Calculated properties

At the r2SCAN level, an O atom (bonded to 2 Ga and 1 Zn; 2.50 Å from the defect) at an O vacancy holding two H (charge 0; as two H on metals; the missing O was bonded to 2 In and 1 Ga; nearest metals In at 1.8 Å, Ga at 1.8 Å, In at 2.3 Å, Ga at 3.1 Å and Ga at 3.2 Å) in amorphous In-Ga-Zn oxide (In:Ga:Zn = 1:3:2) (remark: such values missed their lab check; a learned potential made the glass) shows a C_Q (e²qQ/h) of ¹⁷O of 5.50 MHz and a quadrupolar asymmetry parameter η_Q of 0.67.

According to LAK on r2SCAN geometries, an O atom (bonded to 2 In and 2 Zn; 2.77 Å from the defect) at an O vacancy holding two H (charge +2; as one H on metal and a hydroxyl; the missing O was bonded to 2 In and 2 Zn; nearest metals Zn at 1.8 Å, Zn at 2.3 Å, In at 2.5 Å, In at 2.6 Å and Zn at 2.8 Å) in indium zinc oxide (amorphous, 1 In per 3 Zn) (remark: such values missed their lab check; a learned potential made the glass) has a C_Q (e²qQ/h) of ¹⁷O of 3.81 MHz.

According to r2SCAN, an O atom (bonded to 4 In at 2.15 to 2.22 Å) in indium zinc oxide (amorphous, 2 In per 1 Zn) (undefected host, quenched structure no. 2) (remark: such values missed their lab check; a learned potential made the glass; the sign means little, as η is near 1) has a C_Q (e²qQ/h) of ¹⁷O of -1.94 MHz and a quadrupolar asymmetry parameter η_Q of 0.97.

At the LAK on r2SCAN geometries level, an O atom (bonded to 3 Ga at 1.83 to 2.29 Å) in amorphous InGaZnO4 cooled from the melt at 3 K/ps (undefected host, quenched structure no. 1) (remark: such values missed their lab check; a learned potential made the glass; the sign means little, as η is near 1) shows a C_Q (e²qQ/h) of ¹⁷O of 4.35 MHz.

According to r2SCAN, an O atom (bonded to 1 In, 1 Ga and 1 Zn; 2.97 Å from the defect) at an O vacancy holding one H (charge +1; as H on metal; the missing O was bonded to 1 In, 1 Ga and 2 Zn; nearest metals Zn at 2.0 Å, Zn at 2.0 Å, In at 2.2 Å, Ga at 2.5 Å and Zn at 3.4 Å) in amorphous In-Ga-Zn-O (In:Ga:Zn = 1:1:2) (remark: such values missed their lab check; a learned potential made the glass) has a C_Q (e²qQ/h) of ¹⁷O of 5.88 MHz and a quadrupolar asymmetry parameter η_Q of 0.49.

At the r2SCAN level, an O atom (bonded to 2 In and 1 Ga; 2.91 Å from the defect) at an O vacancy holding two H (charge 0; as two H on metals; the missing O was bonded to 2 In and 2 Zn; nearest metals Zn at 1.9 Å, In at 2.2 Å, Zn at 2.5 Å, In at 2.5 Å and Zn at 3.0 Å) in amorphous In-Ga-Zn-O (In:Ga:Zn = 3:1:1) (remark: such values missed their lab check; a learned potential made the glass) shows a C_Q (e²qQ/h) of ¹⁷O of 2.55 MHz and a quadrupolar asymmetry parameter η_Q of 0.43.

At the HSE06 on r2SCAN geometries level, an O atom (bonded to 4 In at 2.08 to 2.49 Å) in indium zinc oxide (amorphous, 1 In per 1 Zn) (undefected host, quenched structure no. 1) (remark: such values missed their lab check; a learned potential made the glass) shows a C_Q (e²qQ/h) of ¹⁷O of 2.85 MHz.

At the LAK on r2SCAN geometries level, an O atom (bonded to 1 In, 1 Ga and 1 Zn; 3.77 Å from the defect) at interstitial H (charge +1; as a hydroxyl; nearest metals In at 2.6 Å, In at 2.7 Å, In at 2.7 Å, Zn at 2.9 Å and Ga at 3.0 Å) in amorphous In-Ga-Zn-O (In:Ga:Zn = 3:1:2) (remark: such values missed their lab check; a learned potential made the glass; the structure isn't a minimum in HSE06) shows a C_Q (e²qQ/h) of ¹⁷O of 4.50 MHz.

At the HSE06 on r2SCAN geometries level, an O atom (bonded to 1 Ga and 2 Zn; 1.67 Å from the defect) at interstitial H (charge -1; as a hydroxyl; nearest metals Ga at 2.4 Å, Ga at 2.5 Å, In at 2.6 Å, Zn at 3.0 Å and In at 3.1 Å) in amorphous In-Ga-Zn-O (In:Ga:Zn = 5:1:3) (remark: such values missed their lab check; a learned potential made the glass; it may ionize in a larger cell; metals trap two of the electrons, and in HSE06 such forms are almost never as stable as charge +1; includes a lasting rearrangement of the glass) shows a C_Q (e²qQ/h) of ¹⁷O of -3.16 MHz.

According to LAK on r2SCAN geometries, an O atom (bonded to 3 In; 3.67 Å from the defect) at an O vacancy holding one H (charge +1; as H on metal; the missing O was bonded to 4 In; nearest metals In at 2.2 Å, In at 2.2 Å, In at 2.4 Å, In at 2.6 Å and In at 3.6 Å) in amorphous In2O3 (remark: such values missed their lab check; a learned potential made the glass; includes a lasting rearrangement of the glass) has a C_Q (e²qQ/h) of ¹⁷O of 4.43 MHz.

At the LAK on r2SCAN geometries level, an O atom (bonded to 4 In; 3.21 Å from the defect) at an O vacancy holding two H (charge 0; as two H on metals; the missing O was bonded to 2 In, 1 Ga and 1 Zn; nearest metals Zn at 1.9 Å, Ga at 2.1 Å, In at 2.5 Å, In at 3.1 Å and In at 3.6 Å) in amorphous In-Ga-Zn-O (In:Ga:Zn = 3:2:1) (remark: such values missed their lab check; a learned potential made the glass) shows a C_Q (e²qQ/h) of ¹⁷O of 2.20 MHz.

According to HSE06 on r2SCAN geometries, an O atom (bonded to 1 Ga and 3 Zn; 3.27 Å from the defect) at an O vacancy holding two H (charge 0; as two H on metals; the missing O was bonded to 2 Ga and 1 Zn; nearest metals Ga at 1.7 Å, Zn at 1.9 Å, Ga at 2.9 Å, Zn at 3.4 Å and Zn at 3.6 Å) in gallium zinc oxide (amorphous, 1 Ga per 5 Zn) (remark: such values missed their lab check; a learned potential made the glass; includes a lasting rearrangement of the glass) has a C_Q (e²qQ/h) of ¹⁷O of -2.11 MHz.